First-principles data

InGaZnO4 (R3m) with Si on 25% of the Zn sites (3.1×10²¹ cm⁻³), crystal with Ga and Zn in separate layers, periodic array of neutral dopants, at the undoped r2SCAN lattice, no spin-orbit coupling by LAK on r2SCAN geometries (remark: not checked against measurements) -> EF − EC (undoped host with the same number of electrons in jellium) 2.691 eV
P-4m2 phase of Si3Ge with bismuth substituted for 2.08% of its germanium atoms (2.5×10²⁰ dopants per cm³), ordered alloy, periodic array of neutral dopants, at the undoped r2SCAN lattice, no spin-orbit coupling by DFT (r2SCAN) (remark: not checked against measurements; the sampled k-points may miss some valleys) -> Fermi level position above the CBM 0.262 eV